DFT results

We ran r2SCAN + Landauer transport on the bcc Nb(110) / bcc W(110) junction (bottom-to-top order, ≤2.1% strain, close-packed directions aligned) (remark: this method missed its lab check; an idealized interface) and found that its area-normalized resistance is 1.33 fΩ m², its mean electron reflection probability for incidence from the lower Nb is 75.5 %, its mean reflection coefficient for electrons arriving from the top W layer is 43.7 % and its areal Landauer conductance is 0.4466 ×10¹⁵ S/m².